First-principles data

Q: What does rSCAN give for InAlO3 (space group P63/mmc, #194) (at 4.5 GPa)?
A: The electron effective mass m* is 0.30 m_0.

Q: What does PBE+D3 give for SnCdO2 (space group P4mm) (remark: doubtful)?
A: The electron effective mass m* is 0.44 m_0.

Q: What does DFT-PBEsol give for Na6AsPS4Se4 (space group P1, #1) (+1% biaxial strain in the (001) plane, other dimensions held)?
A: The electron effective mass m* is 0.51 m_0.

Experiment gives SiO2 (amorphous) an electron mass of 0.5 m_e (film, tunnelling effective mass, thermally grown thin oxide, Fowler-Nordheim tunnelling).
Task: estimate the DFT-PBEsol result for SiO2 (space group C2/c) (+1.6% biaxial strain in the (010) plane).
Answer: electron effective mass m* 0.55 m_0

Q: What does DFT-r2SCAN give for BaSrHfSnO6 (space group Pmmm, #47) (-1.6% uniaxial strain along [010])?
A: The electron effective mass m* is 0.37 m_0.

Q: What does PBE+D3(BJ) give for AuCu2I3 (space group P3m1, #156) (-2.4% uniaxial strain along [11-20]) (remark: doubtful: the differences between the cells may be largely numerical noise or rounding)?
A: The electron effective mass m* is 0.11 m_0.

Q: What does DFT-PBEsol give for GaAlN2 (space group P-6m2, #187)?
A: The electron effective mass m* is 0.22 m_0.

Q: What does AM05 give for monoclinic ZrO2 (space group P21/c) (+0.75% biaxial strain in the (001) plane) (remark: doubtful)?
A: The electron effective mass m* is 1.61 m_0.